Simulation summary

5-layer stack of MoS2 in AbA BcB CaC AcA BaB stacking, registry given bottom first, anions in caps | r2SCAN+rVV10 (remark: not checked against measurements) | interlayer binding energy (per interface): 22.19 meV/Å² | electrostatic potential step (vacuum above minus below): -56.6 mV | out-of-plane 2D polarization (positive upward): -0.501 pC/m
5-layer stack of WS2 in AbA CaC BcB CaC AcA stacking, registry given bottom first, anions in caps | r2SCAN+rVV10 (remark: not checked against measurements) | interlayer binding energy (per interface): 22.42 meV/Å² | electrostatic potential step (vacuum above minus below): 54.2 mV | out-of-plane 2D polarization (positive upward): 0.480 pC/m
5-layer stack of BN in Ab Ba Cb Ba Ab stacking, registry given bottom first, anions in caps | r2SCAN+rVV10 (remark: not checked against measurements) | interlayer binding energy (per interface): 21.43 meV/Å² | electrostatic potential step (vacuum above minus below): 0.0 mV | out-of-plane 2D polarization (positive upward): 0.000 pC/m
AbA-CaC-AbA polytype of 3-layer WSe2, registry given bottom first, anions in caps | r2SCAN+rVV10 (remark: not checked against measurements) | interlayer binding energy (per interface): 21.63 meV/Å²
a bilayer of α-In2Se3 (fourfold side up) on α-In2Se3 (fourfold side down) sliding from AbBcA BaCcB to AbBcA CbAaC stacking, sites lettered from the bottom, anions in capitals | rev-vdW-DF2 (remark: not checked against measurements; a layer's own planes slip at some shifts, so it may keep its form only by symmetry; sensitive to the choice of valence shells) | interlayer binding energy: 17.30 meV/Å² | peak interlayer shear stress: 360 MPa